Computed values

DFT-PBEsol gives La$_2$Mg$_6$SiGe in No. 38 a volume of 23.8 Å^3/atom.

MACE-MPA-0 (machine-learned potential) gives dimagnesium titanate in No. 74 a volume of 11.1 Å^3/atom.